Simulation summary

According to PBEsol, ScAuGa [P-6m2] has a density of states within about 0.2 eV of the Fermi level of 0.666 states/eV per atom and a mean Fermi velocity of 4.484 10⁵ m/s. At the SevenNet-l3i5 (machine-learned potential) level, PdGa2F5 [P4/mmm] (remark: without LO-TO splitting) shows a top optical phonon of 515 cm-1. According to LDA, orthorhombic Al1 Pt2 Sc2 [No. 71] has a density of states within about 0.2 eV of the Fermi level of 0.650 states/eV per atom. At the PBEsol level, monoclinic F8 Lu1 Sr1 Y1 [No. 5] shows a volume of 12.8 Å³/atom. According to PET-OMAD-S (machine-learned potential), orthorhombic Mo5 Ti3 [No. 44] has an energy of formation of -0.11 eV/atom. According to PBEsol, Na2HgSiSSe3 [Cm] (on the lattice of Ag2HgSiSSe3) has a median energy of the optical transitions of 4.675 eV. According to PBEsol, monoclinic Al2 Ge2 O7 [No. 15] has a computed band gap of 3.55 eV. At the LDA level, rhombohedral perovskite LaCrO3 shows a net moment of 0.00 μB/atom. At the PBEsol level, tetragonal Cr4 Ru1 [No. 87] shows a volume of 11.6 Å³/atom. At the PBEsol level, orthorhombic Re5 Si1 [No. 65] shows a volume of 14.3 Å³/atom. At the r2SCAN+D3(BJ) level, ZrTaSn2Se8 [P2/m] shows a volume of 25.7 Å³/atom. At the PET-MAD-S 1.6 (machine-learned potential) level, orthorhombic B2 Ni2 Y1 [No. 70] (-2% strain applied along the [001] axis) (remark: doubtful: it relaxed to a cell whose proportions differ from the given one's by over 8%) shows a volume of 12.3 Å³/atom. According to LDA, monoclinic C3 Nb1 Ta2 V1 [No. 8] (lattice parameters set to Ta2HfVC3 values) has a density of states within about 0.2 eV of the Fermi level of 0.466 states/eV per atom. At the PBEsol level, Cu3InSnBi [R3] (remark: doubtful) shows a density of states within about 0.2 eV of the Fermi level of 0.460 states/eV per atom. At the MACE-MPA-0 (machine-learned potential) level, β-Al2TiO5 [Cmcm] shows an energy of formation of -3.18 eV/atom. Experimentally, Al2TiO5 (Cmcm) has a formation enthalpy of -2625.5 kJ/mol, or -3.4014 eV/atom (298 K). At the r2SCAN level, trigonal ordered Hf0.75Ti0.25P [No. 156] shows a density of 8.479 g/cm³, a mean distance to the nearest neighbour of 2.548 Å, a lattice constant a of 3.626 Å, a lattice constant c of 12.17 Å and a shortest distance from Ti to another atom of 2.454 Å. At the AM05 level, Ti3SiB [Cmcm] (at 6 GPa) shows a density of states within about 0.2 eV of the Fermi level of 0.713 states/eV per atom. At the HSE06 level, MgCu2GeTe4 [Amm2] shows a computed band gap of 0.00 eV. At the PBEsol level, cubic Co1 Ir1 Mn1 Pb1 [No. 216] (lattice parameters set to MnIrCoGe values) shows a net moment of 1.25 μB/atom. According to SOGGA, tetragonal Al2 Co1 Cu1 Ru2 Ti2 [No. 115] (ordering with P-4m2 symmetry, 100% of pairs unlike) has a volume of 13.1 Å³/atom. According to PBEsol, rhombohedral S2 Sc1 Sr1 [No. 166] has an elastic constant C13 of 54.90 GPa, an elastic constant C33 of 136.2 GPa, an elastic constant C44 of 68.61 GPa, a Poisson's ratio (Hill average) of 0.233, a longitudinal speed of sound in a polycrystal of 6.111 km/s and a transverse speed of sound in a polycrystal of 3.605 km/s. At the SevenNet-l3i5+D3(BJ) (machine-learned potential) level, RbGdSeS [P2/m] shows a lowest optical phonon at the zone centre (negative if imaginary) of 49.50 cm⁻¹. According to HSE06, trigonal Al2 As1 In1 P2 [No. 156] (lattice parameters set to GaAl2P2As values) has a mean electron mass of 0.38 m_e. According to r2SCAN, orthorhombic Al7 Co2 Cu2 Ni3 [No. 38] (ε_biax = -3% in the (010) plane, all other strains zero) has a density of states within about 0.4 eV of the Fermi level of 0.339 states/eV per atom, an energy relative to the unstrained cell of 30.95 meV/atom and a mean in-plane stress, positive in tension of -14.98 GPa.